the Cp_ad → CHCHCHCHCH_ad reaction on the (10-11) face of Ru was studied in harmonic transition-state theory on RPBE//rev-vdW-DF2, where its log10 of the forward rate coefficient in s⁻¹ at 200 °C equals 7.2, its log10 of the forward rate coefficient in s⁻¹ at 300 °C equals 8.2, its log10 of the forward rate coefficient in s⁻¹ at 400 °C equals 9.0 and its 300 °C reverse rate constant, log10(k/s⁻¹) equals 6.8.

Within harmonic transition-state theory on optB88-vdW//rev-vdW-DF2, the reaction MoO2I2* + H* → MoO2I* + HI* on the Mo(321) surface (remark: the same calculation in rev-vdW-DF2 missed its lab check on barriers; only an estimate, as no saddle converged) is found to have a log10 of the forward rate constant in s⁻¹ at 200 °C, per site at unit coverages of -10.8, a log10 of the forward rate constant in s⁻¹ at 300 °C, per site at unit coverages of -6.5 and a log10 of the forward rate constant in s⁻¹ at 400 °C, per site at unit coverages of -3.5.

Within harmonic transition-state theory on optB88-vdW//rev-vdW-DF2, the reaction RhO(CH2CHCHCH2)* → RhO* + CH2CHCHCH2* on Rh(111) (remark: the same calculation in rev-vdW-DF2 missed its lab check on barriers; close to its periodic image, so may depend on the cell's size) is found to have a log10 of the forward rate coefficient in s⁻¹ at 200 °C of 6.7, a log10 of the forward rate coefficient in s⁻¹ at 300 °C of 7.7, a log10 of the forward rate coefficient in s⁻¹ at 400 °C of 8.4 and a 300 °C reverse rate constant per site at unit coverages, log10(k/s⁻¹) of 10.1.

Within harmonic transition-state theory on optB88-vdW//rev-vdW-DF2, the reaction SiH2SiH2* → 2 SiH2* on Si-terminated hexagonal MoSi2(10-11) (remark: the same calculation in rev-vdW-DF2 missed its lab check on barriers; the saddle has no imaginary mode on a rigid slab) is found to have a log10 of the forward rate coefficient in s⁻¹ at 200 °C of 8.3, a log10 of the forward rate coefficient in s⁻¹ at 300 °C of 9.2, a log10 of the forward rate coefficient in s⁻¹ at 400 °C of 9.8 and a 300 °C reverse rate constant per site at unit coverages, log10(k/s⁻¹) of 6.7.

Within harmonic transition-state theory on rev-vdW-DF2, the reaction CHCHCHCHC(C)O* + O* → CCHCHCHC(C)O* + OH* on the Ir(211) surface (remark: this method missed its lab check on barriers; a much lower path may exist) is found to have a log10 of the forward rate constant in s⁻¹ at 200 °C, per site at unit coverages of -7.0, a log10 of the forward rate constant in s⁻¹ at 300 °C, per site at unit coverages of -3.5, a log10 of the forward rate constant in s⁻¹ at 400 °C, per site at unit coverages of -1.1 and a 300 °C reverse rate constant per site at unit coverages, log10(k/s⁻¹) of -2.0.